HSE06 (relaxed in HSE06) gives H interstitial in amorphous In-Zn-O (In:Zn = 2:1) (168-atom cell, configuration 7, Fermi energy at the conduction band edge, ½H2 reference) (remark: a learned potential made the glass; the activation energy is too high, to judge by measurements) a lowest formation energy plus long-range migration barrier (charge +1) of -0.10 eV.
HSE06 (relaxed in HSE06) gives interstitial hydrogen in amorphous indium gallium zinc oxide (In:Ga:Zn = 10:1:1) (177-atom cell, configuration 5, Fermi energy at the conduction band edge, ½H2 reference) (remark: a learned potential made the glass; the activation energy is too high, to judge by measurements) a lowest formation energy plus long-range migration barrier (charge +1) of -0.32 eV.
DD-PBE0 predicts that H interstitial in amorphous In-Ge-O (In:Ge = 5:1) (155-atom cell, configuration 1, Fermi energy at the conduction band edge, ½H2 reference) (remark: a learned potential made the glass; the activation energy is too high, to judge by measurements on In-Ga-Zn oxides) has a lowest formation energy plus long-range migration barrier (charge +1) of 0.17 eV.